amorphous indium gallium zinc oxide with an atomic ratio of In:Ga:Zn = 1:3:6, O atom (bonded to 1 In and 2 Zn; 3.28 Å from the defect) at an O vacancy holding one H (charge +1; as H on metal; the missing O was bonded to 1 In, 2 Ga and 1 Zn; nearest metals Ga at 1.8 Å, Zn at 1.9 Å, In at 2.6 Å, Ga at 2.9 Å and Ga at 3.3 Å) by r2SCAN meta-GGA (remark: such values missed their lab check; a learned potential made the glass; includes a lasting rearrangement of the glass; the sign means little, as η is near 1) => nuclear quadrupole coupling constant C_Q of ¹⁷O -4.37 MHz, asymmetry η_Q of the quadrupole coupling tensor 0.97
ε-NiIn (P6/mmm), (10-11) surface orientation, in-plane transport direction orthogonal to [-12-10], no grain boundaries, purely diffuse surface scattering by r²SCAN + a Boltzmann size-effect model (remark: not checked against measurements; its bulk resistivity comes from a calculation that missed its lab check) => ρ_film (5 nm, 295 K) 45.1 μΩ-cm, ρ_film (10 nm, 295 K) 29.3 μΩ-cm, ρ_film (20 nm, 295 K) 21.2 μΩ-cm
isolated neutral Al–Co atom pair, most stable electronic state found within the spin-unrestricted approach by scalar-relativistic MP2 (remark: unlike r2SCAN's) => twice the total spin projection (2S_z) at 1 Å 2, twice the total spin projection (2S_z) at 1.4 Å 0.00, twice the total spin projection (2S_z) at 1.5 Å 0.00, twice the total spin projection (2S_z) at 1.6 Å 0.00
Si–N bond-breaking reaction between H3PO4 and Si(NHSiH3)F2-NHSiH3 (silicon nitride in the cluster approximation) under aqueous conditions, 1 M etchant, 3 more waters treated explicitly, associative channel by ωB97M-V/SMD//B3LYP-D4 (remark: this method missed its lab check; ωB97M-V's Si-N barriers are far below those from measured etch rates) => gas-phase electronic energy term in the Gibbs free energy barrier ΔG‡ at 25 °C -77.8 kJ mol⁻¹, ΔΔG‡_solv (continuum model, 25 °C) 47.8 kJ mol⁻¹, zero-point component ΔE_ZPE of the Gibbs activation energy at 25 °C 3.5 kJ mol⁻¹, thermal enthalpy part of the Gibbs energy barrier at 25 °C -4.2 kJ mol⁻¹, −TΔ‡S (25 °C) 66.2 kJ mol⁻¹
monoclinic (P21/c) ZrO2 with Y on 6.25% of the cation sites, Ge on 3.12% of the cation sites and compensating vacancies on 1.56% of the O sites, stress-free, one quasi-random Zr29Y2GeO63 cell by HSE06 on r²SCAN+rVV10 geometries (remark: not checked against measurements) => offset of the highest occupied level from that of the polar Pca2_1 phase, aligned at the anions -0.01 eV, E_CBM − E_CBM(polar Pca21 phase), aligned at the anions 0.02 eV
aniline adsorbed on a free monolayer of MoS2, not dissociated, surface concentration 0.72E14 cm-2 by r²SCAN+rVV10 => d_min(C_ads···S_surf), nonbonded 3.38 Å
Ge(111)-H surface, reaction SiHCl3(g) + H* → SiHCl2* + HCl(g) (exchange with a surface group; the two bonds swap partners) at a surface Ge atom, surface supercell of 1.25 nm² by HSE06-D3(BJ)//r²SCAN+rVV10 (remark: not checked against measurements) => adsorption energy before reaction (negative if bound) -0.40 eV, reaction energy from separated reactants to separated products 0.20 eV, reaction energy excluding product desorption (separated reactants to adsorbed products) -0.04 eV, desorption energy of the volatile product 0.24 eV
conversion of adsorbed MoCl5 and adsorbed aluminum into adsorbed MoCl4 and adsorbed AlCl on Mo(110) by harmonic transition-state theory on rev-vdW-DF2 (remark: this method missed its lab check on barriers; close to its periodic image, so may depend on the cell's size; only an estimate, as no saddle converged; further bonds break past the saddle) => common logarithm of the rate constant of the forward reaction in s⁻¹ per site, at 200 °C and unit coverages 9.0, common logarithm of the rate constant of the forward reaction in s⁻¹ per site, at 300 °C and unit coverages 9.7, common logarithm of the rate constant of the forward reaction in s⁻¹ per site, at 400 °C and unit coverages 10.1, 300 °C reverse rate constant per site at unit coverages, log10(k/s⁻¹) 0.1
gas-phase dissociation BaMe → Ba + CH3 by PBE0-D3(BJ)//ωB97X-D3(BJ) (remark: not checked against measurements) => bond dissociation energy at 0 K 1.92 eV
tetragonal SrNi2Sb2 (I4/mmm), after r2SCAN structural relaxation by LAK => mean Fermi velocity v_F 6.45 ×10⁵ m/s
amorphous In-Ga-Zn oxide (In:Ga:Zn = 4:1:1), O atom (bonded to 4 In; 2.34 Å from the defect) at interstitial H (charge +1; as a hydroxyl; nearest metals In at 2.7 Å, In at 2.7 Å, In at 2.8 Å, In at 3.0 Å and In at 3.1 Å) by HSE06 on r²SCAN geometries (remark: such values missed their lab check; a learned potential made the glass; the structure isn't a minimum in HSE06; includes a lasting rearrangement of the glass) => nuclear quadrupole coupling constant C_Q of ¹⁷O 3.26 MHz
B2 ScRu, after r2SCAN structural relaxation by r²SCAN+SOC => G/A (ballistic) across (001) 1.03 ×10¹⁵ S/m², G/A (ballistic) across (110) 1.15 ×10¹⁵ S/m², G/A (ballistic) across (111) 1.20 ×10¹⁵ S/m²